Simulation summary

## indium(III) arsenide, B_i defect, under the most favourable growth conditions for the dopant, Δμ_B = -0.12 eV relative to the elemental phase
r²SCAN+rVV10 with HSE06 band edges + a hydrogenic model with r²SCAN's band mass results
remark: a lower state may be missing; not checked against measurements
formation energy E_f of the defect with charge 0 for a Fermi level at the top of the valence band: 3.65 eV

## tetragonal perovskite barium titanium oxide, Cr_i defect, under the most favourable growth conditions for the dopant, Δμ_Cr = 0 eV relative to the elemental phase
r²SCAN with HSE06 band edges results
remark: the perfect host is probably unstable at 0 K; a lower state may be missing; an unsure finite-size correction; not checked against measurements
formation energy E_f of the defect with charge +6 for a Fermi level at the top of the valence band: -6.54 eV